With r2SCAN+rVV10, we obtain for Ni₂SnZn₃ (#227) a mean atomic volume of 14.3 Å3/atom.
With r2SCAN, we obtain for Au₄Hf₃Sn₄ (#121) a mean atomic volume of 23.9 Å3/atom.
With r2SCAN, we obtain for Mg2ScTaO6 (R3) a mean atomic volume of 10.9 Å3/atom.
With r2SCAN, we obtain for AsO₄V (#11) a mean atomic volume of 15.7 Å3/atom.